Simulation summary

With SOGGA, we obtain for NaCdBi [F-43m] a bulk modulus of 33 GPa.
Calculations on ZrTi2SSe5 [#156] with DFT-LDA (remark: doubtful: it includes the strain energy of another functional's geometry) yield a formation energy of -1.2 eV per atom.
Calculations on SnGeSi4 [I-4m2] (-2.25% biaxial strain in the (001) plane) with DFT-LDA yield a volume of 22 Å³ per atom.
Calculations on Ta2CrMn2Co [#12] with PBEsol+DMFT yield a largest lasting moment of a d shell in the paramagnet of 0.373 μB, a largest instantaneous moment of a d shell of 1.992 μB and a mass enhancement of the quasiparticles of 1.328.
With HSE06 hybrid DFT, we obtain for AlBN2 [#26] a calculated smallest direct gap of 6.082 eV.
With r2SCAN meta-GGA, we obtain for Na2AsPS4 [#1] a hole mass (harmonic mean over directions) of 1.313 m_e, a highest zone-centre vibration of the computed cell of 511.1 cm⁻¹ and an energy of mixing from NaAsS2 and NaPS2 in the Cc structure of -0.772 meV/atom.
With GW (G₀W₀@r2SCAN), we obtain for K4IClBr2 [I-4] a calculated band gap of 6.8 eV.
With r2SCAN meta-GGA, we obtain for RbCdYBr5Cl [#1] (-1% uniaxial strain along [001]) a calculated smallest direct gap of 3.968 eV.
With r2SCAN meta-GGA, we obtain for GeC3 [#44] a formation energy of 0.7 eV per atom.
With optB88-vdW, we obtain for Fr4ClBr3 [Pm-3m] (remark: without LO-TO splitting) a highest zone-center phonon frequency of 81 cm⁻¹.
With HSE06 hybrid DFT, we obtain for InSbTeO6 [#149] a density of 5.073 g/cm³, a mean distance to the nearest neighbour of 2.047 Å, a lattice constant a of 5.249 Å and a mean distance from the In site to its 6 nearest neighbours of 2.885 Å.
With MACE-MPA-0 (machine-learned potential), we obtain for Ag7Cu [Fm-3m] a bulk modulus of 87 GPa.
With DFT (PBEsol), we obtain for Ra2LaRuO6 [#225] (remark: not the ground state) a bulk modulus of 134 GPa.
With SevenNet-0 (machine-learned potential), we obtain for Hf3ZrN3 [#160] an elastic constant C44 of 49.51 GPa, a Poisson's ratio (Hill average) of 0.363, a longitudinal speed of sound in a polycrystal of 4.745 km/s, a transverse speed of sound in a polycrystal of 2.203 km/s and an elastic Debye temperature of 310.3 K.
Calculations on 4H-SiC [P63mc] (at 10 GPa) with DFT-LDA yield a calculated smallest direct gap of 3.320 eV. As measured, SiC (3C, F-43m) at ambient pressure has a smallest direct gap of 6.0 eV (298 K).
Calculations on SrIrRh [#74] with MS-B86bl yield a calculated band gap of 0.0 eV.
Calculations on CdSnS2 [C2/m] with PET-OMat-S (machine-learned potential) (remark: without LO-TO splitting) yield a highest zone-center phonon frequency of 227 cm⁻¹.
Calculations on Li3Au3H4F2 [#8] with TASK yield a mean electron effective mass of 0.28 electron masses.
Calculations on MgCd2HgTe4 [P-42m] (at 2 GPa) with DFT (PBEsol) yield a calculated band gap of 0.7 eV.
With r2SCAN meta-GGA, we obtain for Zr4BN3 [Pm-3m] a formation energy of -1.7 eV per atom.
With DFT-LDA, we obtain for NbTaSi [I4/mmm] a density of states within about 0.4 eV of the Fermi level of 0.569 states/eV per atom.
Calculations on TiIrCuAl6 [#99] with SCAN (remark: doubtful: it includes the strain energy of another functional's geometry) yield a formation energy of -0.3 eV per atom.
With MACE-MPA-0 (machine-learned potential), we obtain for ScAlO3 [#11] (-1.5% biaxial strain in the (100) plane) an energy relative to the unstrained cell of 4.223 meV/atom and a mean in-plane stress, positive in tension of -3.726 GPa.
With DFT-LDA, we obtain for YAg4Zn2 [#139] a volume of 17 Å³ per atom.